Computed values

With HSE06, we obtain for Hf substituting for Fe in L12 Fe3Pt (space group Pm-3m) (1 in 24) (remark: doubtful: the cells may differ in a second way, such as a distortion that only some of them made, so their differences needn't come from the stated change) an electronic density of states near the Fermi level (within about 0.4 eV) of 0.354 states/eV per atom, a near-E_F spin polarization of -45.14 %, a total spin magnetic moment of the cell of 72.8 μ_B and a highest spin moment of any atom of 3.476 μ_B.
With r²SCAN, we obtain for Si5C2Sn3 (space group Cm, monoclinic) an electronic density of states near the Fermi level (within about 0.4 eV) of 0.215 states/eV per atom.
Calculations on Ti-site Ag in TiAl2 (space group Cmmm, orthorhombic) (Ag doping level: 8.33%) with HSE12s yield an electronic density of states near the Fermi level (within about 0.4 eV) of 0.352 states/eV per atom.
With r2SCAN+SOC, we obtain for neutral H at an interstitial site in TiTaNb6 (space group Amm2, orthorhombic) (simulation box of 32 atoms) an electronic density of states near the Fermi level (within about 0.4 eV) of 1.303 states/eV per atom.
With HSE12, we obtain for PtGe2 (space group Pnnm, orthorhombic) an electronic density of states near the Fermi level (within about 0.4 eV) of 0.271 states/eV per atom.
Calculations on a neutral Ta vacancy in TaNbIn (space group I4mm, tetragonal) (simulation box of 27 atoms) with HSE06 yield an electronic density of states near the Fermi level (within about 0.4 eV) of 0.563 states/eV per atom.
With r²SCAN, we obtain for MgLaCoAl2 (space group P4/mmm) (remark: doubtful: the average over energy may be far from the value at the Fermi level itself, and can even change the other way) an electronic density of states near the Fermi level (within about 0.4 eV) of 0.380 states/eV per atom.
With HSEsol, we obtain for LaNi4Si2 (space group I4/mcm, tetragonal) an electronic density of states near the Fermi level (within about 0.4 eV) of 0.417 states/eV per atom.
With r²SCAN, we obtain for Pt substituting for Ti in orthorhombic LaTiO3 (space group Pnma) (1 in 8) an electronic density of states near the Fermi level (within about 0.4 eV) of 0.415 states/eV per atom.
With LDA, we obtain for Zn substituting for Pd (next to 6 Ga and 3 U) in UPdGa (space group P-62m) (16.7% Zn) an electronic density of states near the Fermi level (within about 0.4 eV) of 2.025 states/eV per atom, a near-E_F spin polarization of 66.86 %, a total spin magnetic moment of the cell of 13.28 μ_B and a highest spin moment of any atom of 1.941 μ_B.
Calculations on a neutral Zr vacancy (11-fold site) in Zr6CoSe2 (space group P31m) (27-atom cell) with GAM yield an electronic density of states near the Fermi level (within about 0.4 eV) of 0.817 states/eV per atom.
With WC, we obtain for Sc substituting for Zr in ZrNbCu2Si4 (space group P4mm) (1 in 4) an electronic density of states near the Fermi level (within about 0.4 eV) of 0.258 states/eV per atom.
Calculations on Sr2Ca2La4In7Sn (space group Cm, monoclinic) (two solute atoms near each other) with PBEsol yield an electronic density of states near the Fermi level (within about 0.4 eV) of 0.681 states/eV per atom and a pairwise interaction energy ΔE_int (positive = repulsive) of 0.059 eV.
With WC, we obtain for Ti-site Pb in B27-TiB (Pb doping level: 25%) an electronic density of states near the Fermi level (within about 0.4 eV) of 0.374 states/eV per atom.
Calculations on InGa4P3NSb (space group Cm, monoclinic) with PBEsol (remark: doubtful) yield an electronic density of states near the Fermi level (within about 0.4 eV) of 0.051 states/eV per atom.
With HSE12+SOC, we obtain for C-site F in CV2 (space group P-3m1, trigonal) (substituted fraction x = 1/9) an electronic density of states near the Fermi level (within about 0.4 eV) of 0.353 states/eV per atom.
With HSE06, we obtain for neutral N at an interstitial site in Ba2Zn4InGe3 (space group P-4m2, tetragonal) (simulation box of 30 atoms) an electronic density of states near the Fermi level (within about 0.4 eV) of 0.262 states/eV per atom.
With HSE06+D3(BJ), we obtain for a neutral Te interstitial in Mo3ReS6Te2 (space group Pmm2) (24-atom cell) an electronic density of states near the Fermi level (within about 0.4 eV) of 0.136 states/eV per atom.
With PBEsol, we obtain for a neutral In vacancy in Sr3RhIn3Sn2 (space group P31m, trigonal) (simulation box of 27 atoms) (remark: doubtful: the average over energy may be far from the value at the Fermi level itself, and can even change the other way) an electronic density of states near the Fermi level (within about 0.4 eV) of 0.560 states/eV per atom.
With PBEsol, we obtain for a neutral Nb-on-Ta antisite defect (next to 4 Au, 4 Nb and 6 Ta) in Ta3Nb2Au (space group P4/mmm, tetragonal) (simulation box of 24 atoms) an electronic density of states near the Fermi level (within about 0.4 eV) of 0.960 states/eV per atom.
Calculations on Mg-site Cd in Mg2Y3Al (space group P-3m1, trigonal) (substituted fraction x = 1/12) with HSE06 yield an electronic density of states near the Fermi level (within about 0.4 eV) of 0.650 states/eV per atom.
Calculations on MnAu5Cu (space group P4/mmm, tetragonal) with PBEsol yield an electronic density of states near the Fermi level (within about 0.4 eV) of 0.327 states/eV per atom and a highest spin moment of any atom of 4.228 μ_B.
With r2SCAN-L, we obtain for Hf2Ti2VN5 (space group R-3m, rhombohedral) an electronic density of states near the Fermi level (within about 0.4 eV) of 0.512 states/eV per atom.
Calculations on Zn-site In (site 2 of 2) in Rh3Zn (space group R-3m, rhombohedral) (substituted fraction x = 1/9) with r²SCAN yield an electronic density of states near the Fermi level (within about 0.4 eV) of 1.073 states/eV per atom.